DFT results

zinc-blende beryllium selenide (F-43m) was studied in a calculation of effective masses (r2SCAN on HSE06's structure, without spin-orbit coupling), where its energy separation between the VBM and the opposite-spin valence band edge equals 0.00 eV.